DFT results

When Pd_Ga in beta-gallium oxide (Ga_oct site, defect charge +1) is calculated with DFT-r2SCAN, the Pd displacement from the ideal lattice site is 0.08 Å.